First-principles data

Task: estimate the DFT-LDA result for TiHfZrO in Immm, #71 (remark: doubtful: it includes the strain energy of another functional's geometry).
Answer: energy relative to the composition-weighted average of ZrTi2O and ZrHf2O in their Cmmm forms -4.274 meV/atom